| Crystal | System | Theory | Remark | Result |
|---|---|---|---|---|
| bond scission CH<sub>3</sub>CH<sub>2</sub>I(a) → C<sub>2</sub>H<sub>5</sub>(a) + I(a) on Ru(0001) with an ethylbenzene adlayer of 1.3 molecules/nm² | 1.59 nm² cell, PhEt: ethylbenzene | RPBE//rev-vdW-DF2 | - | E<sub>TS</sub> − E<sub>IS</sub>, with the adsorbed reactant as initial state 0.44 eV; reverse barrier height, E<sub>b</sub>,rev, from products at infinite separation on the surface 1.68 eV |
| NH<sub>3</sub>* → NH<sub>2</sub>* + H* on Rh(111) at a MeCp precoverage of 1.9 nm⁻² | periodic surface cell of 1.57 square nanometres | r²SCAN+rVV10//rev-vdW-DF2 | the same calculation in rev-vdW-DF2 missed its lab check on clean surfaces' barriers; the slab's lower magnetic state isn't used | E<sub>TS</sub> − E<sub>IS</sub>, with the adsorbed reactant as initial state 1.34 eV; reverse barrier height, E<sub>b</sub>,rev, from products at infinite separation on the surface 1.34 eV; transition-state energy referenced to the vapor-phase reactant 0.37 eV |
| the reaction Ir(CH2CHCHCH2)(Cp)* → Ir(CH2CHCCH2)(Cp)* + H* on Ir(211) precovered with 7.7 CO per nm² | 1.82 nm² cell | rev-vdW-DF2 | this method missed its lab check on clean surfaces' barriers | E<sub>TS</sub> − E<sub>IS</sub>, with the adsorbed reactant as initial state 0.90 eV; transition-state energy referenced to the vapor-phase reactant -1.97 eV |
| reaction Mo(PhEt)2* → Mo(PhEt)* + PhEt* on Mo(321) precovered with 5.4 CO per nm² | 1.67 nm² cell, PhEt: ethylbenzene | optB88-vdW//rev-vdW-DF2 | the same calculation in rev-vdW-DF2 missed its lab check on clean surfaces' barriers; an adsorbate's ring lies on the surface, and has nearly left its metal | E<sub>TS</sub> − E<sub>IS</sub>, with the adsorbed reactant as initial state 0.36 eV |
| decomposition of Si<sub>2</sub>H<sub>6</sub>* to SiH<sub>3</sub>SiH<sub>2</sub>* + H* on Co/Si-terminated CoSi(100) preloaded with 1.9 (EtCp)/nm² | periodic surface cell of 1.56 square nanometres | optB88-vdW//rev-vdW-DF2 | the same calculation in rev-vdW-DF2 missed its lab check on clean surfaces' barriers; it may split as it lands | E<sub>TS</sub> − E<sub>IS</sub>, with the adsorbed reactant as initial state 0.33 eV |
| Hf(HCl)(NH<sub>2</sub>)Cl(a) → Hf(NH<sub>2</sub>)Cl(a) + HCl(a), HfN(100), Hf/N termination | - | rev-vdW-DF2 | this method missed its lab check; freeing the products takes more than this barrier; a reactant or product has no intact minimum; further bonds break past the saddle | E<sub>TS</sub> − E<sub>IS</sub>, with the adsorbed reactant as initial state 0.15 eV |
| reaction NiCp(NO)* → Ni(cyclo[CCHCHCHCH])(NO)* + H* on Si-terminated NiSi2(111) precovered with 7.8 H per nm² | periodic surface cell of 1.15 square nanometres | rev-vdW-DF2 | this method missed its lab check on clean surfaces' barriers; the layer rearranges into a higher form than its reference, and a lower one may exist; the surface itself rearranges | E<sub>TS</sub> − E<sub>IS</sub>, with the adsorbed reactant as initial state 1.50 eV |
| bond scission of adsorbed CH<sub>3</sub>NH<sub>2</sub> that gives CH<sub>3</sub>* and NH<sub>2</sub>* on the Al-terminated (10-11) surface of Ni<sub>2</sub>Al<sub>3</sub> | - | r²SCAN+rVV10//rev-vdW-DF2 | the same calculation in rev-vdW-DF2 missed its lab check | E<sub>TS</sub> − E<sub>IS</sub>, with the adsorbed reactant as initial state 1.65 eV; transition-state energy referenced to the vapor-phase reactant 0.24 eV |
| reaction C2H4* → 2 CH2* on Al/Cu-terminated θ-CuAl2(101) | - | optB88-vdW//rev-vdW-DF2 | the same calculation in rev-vdW-DF2 missed its lab check; the saddle has no imaginary mode on a rigid slab | E<sub>TS</sub> − E<sub>IS</sub>, with the adsorbed reactant as initial state 0.93 eV; transition-state energy referenced to the vapor-phase reactant 0.38 eV |
| CH<sub>3</sub>NH<sub>2</sub>* → CH<sub>3</sub>NH* + H* on the Al-terminated NiAl(100) surface | - | rev-vdW-DF2 | this method missed its lab check | E<sub>TS</sub> − E<sub>IS</sub>, with the adsorbed reactant as initial state 0.84 eV; transition-state energy referenced to the vapor-phase reactant -0.64 eV |
| reaction Cu(P(CH3)3)(Cp)* → Cu(cyclo[CCHCHCHCH])(P(CH3)3)* + H* on Cu(111) | - | rev-vdW-DF2 | this method missed its lab check | E<sub>TS</sub> − E<sub>IS</sub>, with the adsorbed reactant as initial state 1.31 eV; transition-state energy referenced to the vapor-phase reactant -0.41 eV |
| reaction SiH<sub>2</sub>I<sub>2</sub>* → SiH<sub>2</sub>I* + I* on Si-terminated NbSi<sub>2</sub>(10-12) precovered with 7.8 CH<sub>3</sub>O per nm² | periodic surface cell of 1.53 square nanometres | r²SCAN+rVV10//rev-vdW-DF2 | the same calculation in rev-vdW-DF2 missed its lab check on clean surfaces' barriers; the surface itself rearranges; it may split as it lands; the saddle has no imaginary mode on a rigid slab; the layer rearranges into a higher form than its reference, and a lower one may exist | E<sub>TS</sub> − E<sub>IS</sub>, with the adsorbed reactant as initial state 2.83 eV |